First-principles data

- rhombohedral perovskite lanthanum aluminate, vanadium hopping between interstitial positions, path: the lowest for long-range travel along one line, charge +2: DFT-r2SCAN (remark: rough, as the host's stress is far from linear; a rival form or path lies close; the supercell may bias an open shell's anisotropy; it may have changed its form; not checked against measurements) migration barrier at +1% strain under uniaxial stress along [100] in the most favourable orientation 0.743 eV